DFT-r2SCAN gives Au4 Zn1 (space group C2/m, monoclinic) a compression modulus of 142 GPa.
DFT-r2SCAN predicts that the Ir1 Si1 Zr1(101) surface (space group Pnma, orthorhombic) has a surface formation energy of 2.18 J m-2.